DFT results

crystal	symmetry	system	method	remark	structural relaxation energy of the q = 0 state from the atomic positions of the q = -1 state [eV]	Huang–Rhys factor on the q = 0 potential energy surface, starting from the q = -1 structure	effective phonon energy ħΩ in charge state 0, along the 0/-1 configuration coordinate [meV]	structural relaxation energy of the q = -1 state from the atomic positions of the q = 0 state [eV]	Huang–Rhys factor on the q = -1 potential energy surface, starting from the q = 0 structure	effective phonon energy ħΩ in charge state -1, along the 0/-1 configuration coordinate [meV]
diamond cubic Si	Fd-3m	B on Si's site next to Pt on Si's site, net spin 1 μB at charge 0 and 0 μB at charge -1	HISS	such values missed their lab check	0.11	4.2	25	0.11	4.2	26